DFT results

amorphous SiO₂ slab terminated with OH at an areal density of 4.1 nm⁻², etch step (*O)3SiF + CF2(g) → (*O)2SiF-CF2-*O (CF2 inserting into the Si-O back bond), initial-state d(Si–F) = 1.58 Å, d(Si–O) = 1.60, 1.61, 1.63 Å, broken bond 1.60 Å, 1.45 nm² surface cell by transition-state theory on HSE06-D3(BJ)//r2SCAN+rVV10 with a ωB97M-V cluster correction (remark: r2SCAN+rVV10 missed its lab check on barriers; one patch of a glass that a learned potential made; one site of one small amorphous model; the reference surface relaxed to a lower form; the surface is metastable, as it has a lower form) => log10 of the rate of crossing the barrier in s⁻¹ (from the gas at 1 Torr, per free site, 25 °C) -11.9, log10 of the rate of crossing the barrier in s⁻¹ (from the gas at 1 Torr, per free site, 250 °C) -6.5, log10 of the rate of crossing the barrier in s⁻¹ (from the gas at 1 Torr, per free site, 600 °C) -3.5, log10 of the rate constant of crossing the barrier in s⁻¹ (from the adsorbed state, 25 °C) -2.7